Calculated properties

According to DFT (PBE), monoclinic ordered LiCl₀.₇₅Br₀.₂₅ [C2/m] (+2.4% (010) biaxial strain, out-of-plane dimension fixed) (remark: doubtful) has a hole effective mass (harmonic mean over directions) of 1.101 m_0.
According to DFT (PBEsol), orthorhombic BST50 (BaSrTi₂O₆) [Amm2] (-4.5% strain applied along the [001] axis) has a lattice parameter a of 7.961 Å, a lattice parameter b of 5.625 Å, a c-axis length of 5.354 Å, a volumetric mass density of 5.772 g/cm3, a nearest-neighbor distance averaged over all atoms of 2.097 Å and a minimum distance from O to its nearest neighbors of 1.940 Å.
According to DFT-LDA, orthorhombic GaIn₂Sb₂As [Imm2] has a wavenumber of the lowest-lying optical phonon at the Brillouin zone centre (negative if imaginary) of 37.38 cm-1.
According to DFT (PBEsol), monoclinic In₂AuNi [P2/m] has a formation energy per atom of -0.19 eV/atom.
According to DFT (PBEsol), rhombohedral TiMg₂SiO₆ [R3] (-2.4% strain applied along the [0001] axis) has an electron band mass of 2.16 m_0.
According to PET-OMAD-S (machine-learned potential), trigonal ordered Sn₀.₂₅Si₀.₇₅ [P3m1] (+0.8% strain applied along the [11-20] axis) has a wavenumber of the lowest-lying optical phonon at the Brillouin zone centre (negative if imaginary) of 63.13 cm-1.
At the DFT-LDA level, monoclinic NiPd₂IrSi₄ [Pm] shows a volume per atom of 13.6 Å³ per atom.
At the PBE+U level, monoclinic Cr₂CaSiO₆ [C2] shows a highest spin magnetic moment among all atomic sites of 2.990 μB.
According to r2SCAN meta-GGA, orthorhombic ordered In₀.₅Ga₀.₅Se [I222] (+3.6% (001) biaxial strain, out-of-plane dimension fixed) has a strain energy of 14.60 meV/atom and an average in-plane normal stress (+ tensile, − compressive) of 2.386 GPa.
At the PET-MAD-S 1.6 (machine-learned potential) level, tetragonal Al₅In₂As₇ [I-4m2] (under biaxial strain of +3% in the (110) plane) shows a strain energy of 11.98 meV/atom and an average in-plane normal stress (+ tensile, − compressive) of 2.614 GPa.
At the GLLB-SC level, cubic rubidium chloride (RbCl) [Pm-3m] (under biaxial strain of +1% in the (110) plane) shows an electron band mass of 0.41 m_0. As measured, unstrained RbCl (rock salt, Fm-3m) has an electron mass of 1.04 m_e (polaron mass).
At the DFT (PBE) level, trigonal ordered Mg₀.₂₅Cd₀.₇₅Te [P3m1] shows a calculated smallest direct gap of 0.900 eV.